Computed values

Within rev-vdW-DF2, mixed Mo/S divacancy in a suspended 2H-MoS2 monolayer (remark: such values missed their lab check) is found to have a transition level above valence band (-1/-2) of 1.97 eV, a transition level below conduction band (-1/-2) of -0.25 eV and a transition level relative to the vacuum level (-1/-2) of -4.19 eV.